First-principles data

crystal & symmetry & case & functional & remark & result \\
\hline
Zr₂CoSi & Pmc2₁, orthorhombic & - & r2SCAN & - & volume per atom 17.2 Å^3/atom \\
Fe2CoPd3 & P4/mmm & (110) surface, 7.5 Å film & HSE12s & doubtful: it includes the strain energy of another functional's geometry & specific surface energy 1.34 J m⁻² \\
ScPd₂In₂ & P3̄m1, trigonal & - & r2SCAN & - & volume per atom 20.0 Å^3/atom \\
TiNb₂ & I4/mmm, tetragonal & - & r2SCAN+SOC & - & electronic DOS in a window of about ±0.4 eV centered on the Fermi energy 1.527 states/eV per atom \\
PdSbF₆ & Fm3̄m, cubic & - & PBEsol & - & compression modulus 67 GPa \\
ordered Mg₀.₁₂₅Cd₀.₁₂₅Hg₀.₇₅Se & Amm2, orthorhombic & - & r2SCAN & - & theoretical energy of the lowest unoccupied state relative to the highest occupied state 0.000 eV \\
TiMnSb (001) surface & P4/nmm, tetragonal & film thickness 18.1 Å & r2SCAN & - & electronic DOS in a window of about ±0.2 eV centered on the Fermi energy 0.434 states/eV per atom \\
GaNbO4 & P2/c & (010) surface, 11.1 Å film & HSE06 & - & specific surface energy 1.12 J m⁻² \\
HfZrO (112̄0) surface & P3m1, trigonal & film thickness 4.8 Å & r2SCAN & - & specific surface energy 1.97 J m⁻² \\
MgY2AlN & P4/mmm & C substituting for N, 1 in 8 & MACE-MPA-0 (machine-learned potential) & - & substitution energy E_sub 2.67 eV \\
SrLaSi₃ & Cmcm, orthorhombic & neutral point defect Siᵢ, calculated in a cell of 30 atoms & OFR2 & - & electronic DOS in a window of about ±0.4 eV centered on the Fermi energy 0.511 states/eV per atom \\
Si₄C₃Ge & Pmm2, orthorhombic & - & PBEsol & - & electronic DOS in a window of about ±0.4 eV centered on the Fermi energy 0.114 states/eV per atom \\